First-principles data

Compound  Symmetry  Case  Theory  Remark  Result
Ni-Ga compound Ni3Ga  I4/mmm, #139  under uniaxial strain of -0.75% in the [110] direction  r²SCAN  -  average band velocity magnitude at E_F 1.830 10⁵ m/s; energy relative to the unstrained structure 0.385 meV atom⁻¹; tension-positive uniaxial stress -1.147 GPa
hexagonal close-packed Ti  -  shear strain of +6.75% between the [0001] and [11-20] directions  GGA-PBEsol  -  average band velocity magnitude at E_F 2.627 10⁵ m/s; energy relative to the unstrained structure 10.00 meV atom⁻¹; σ_shear 2.694 GPa
tetragonal TiRh  -  under uniaxial strain of +1.5% in the [001] direction  LDA  -  average band velocity magnitude at E_F 3.636 10⁵ m/s; energy relative to the unstrained structure 1.652 meV atom⁻¹; tension-positive uniaxial stress 2.341 GPa
La-Bi compound LaBi  P4/mmm, #123  using the LaSb cell parameters  N12  doubtful  average band velocity magnitude at E_F 3.576 10⁵ m/s
In-Bi compound InBi  P4/nmm, #129  (100) biaxial strain, ε = -3.6%  WC  doubtful  average band velocity magnitude at E_F 6.166 10⁵ m/s
AuInSTe  R3m, #160  -  rSCAN  doubtful  average band velocity magnitude at E_F 3.836 10⁵ m/s
PbSiC2  Pmm2, #25  -  rev-vdW-DF2  doubtful  average band velocity magnitude at E_F 6.997 10⁵ m/s
PtCu3  Pm-3m  +3% uniaxial strain along [110]  HSE  doubtful  average band velocity magnitude at E_F 8.369 10⁵ m/s
Au-Ag-In compound AuAgIn2  P3m1, #156  -  r²SCAN  doubtful  average band velocity magnitude at E_F 8.266 10⁵ m/s
Pt-Pd-Cd-In compound PtPdCdIn  Pmmm, #47  -  optPBE-vdW  doubtful  average band velocity magnitude at E_F 7.624 10⁵ m/s
Zr-Ir-Co compound ZrIr2Co  P4/mmm, #123  (100) biaxial strain, ε = -2.4%  LDA  -  average band velocity magnitude at E_F 3.937 10⁵ m/s; energy relative to the unstrained structure 23.09 meV atom⁻¹; mean in-plane normal stress in the tension-positive convention -11.53 GPa
Y-Ir-Zn compound Y2IrZn  P4/mmm, #123  -  r2SCAN+rVV10  doubtful  average band velocity magnitude at E_F 5.565 10⁵ m/s
silver indium sulfide AgInS2  P3m1, #156  -  WC  doubtful  average band velocity magnitude at E_F 2.629 10⁵ m/s
Ca-Pt-Al compound CaPt2Al  P4/mmm, #123  -  rSCAN  doubtful  average band velocity magnitude at E_F 4.802 10⁵ m/s
scandium selenide ScSe  P6_3/mmc, #194  using the ScTe cell parameters  r2SCAN+rVV10  doubtful  average band velocity magnitude at E_F 2.406 10⁵ m/s
Sc-Bi compound ScBi  Pm-3m, #221  -  GGA-PBEsol  doubtful  average band velocity magnitude at E_F 3.026 10⁵ m/s